CdAs₂ (cadmium diarsenide) (No. 33) by r2SCAN -> calculated smallest direct gap 1.227 eV
Cu₂Ca (No. 74), on the lattice of CaAu2 by r2SCAN (remark: without LO-TO splitting) -> top optical phonon 181 cm⁻¹
ordered SnS₀.₅Se₀.₂₅Te₀.₂₅ (No. 8) by r2SCAN (remark: without LO-TO splitting) -> top optical phonon 219 cm⁻¹
KYS2 (R-3m), +1% biaxial strain in the (11-20) plane by PBEsol (remark: without LO-TO splitting) -> top optical phonon 266 cm⁻¹
ZnTi₆Si (No. 187) by OFR2 -> calculated band gap 0.0 eV
ordered In₀.₆Al₀.₄P (No. 119), -2% biaxial strain in the (001) plane by PET-OMat-S (machine-learned potential) -> volume 24 Å³ per atom
CsRb2MgI5 (Immm) by HSE06+BSE -> binding energy of the lowest direct exciton 0.725 eV, refractive index at 589 nm with excitons 2.026
MnPd2 (Immm) by OFR2 (remark: not the ground state) -> volume 15 Å³ per atom
Pb4Hg2Se4TeS (Cm) by HSE06 -> energy of formation -0.4 eV per atom
Mo₂WSe₂Te₄ (No. 156), -2% biaxial strain in the (0001) plane by HSE06 -> calculated band gap 1.1 eV
Pb₂OFI (No. 67) by r2SCAN+rVV10 -> volume 23 Å³ per atom
SiGe (Pmma), at 1 GPa by PBEsol on HSE06 bands with spin–orbit coupling (remark: doubtful) -> electron mobility at 300 K (mean over directions) 661.2 cm²/(V s), hole mobility at 300 K (mean over directions) 2621 cm²/(V s)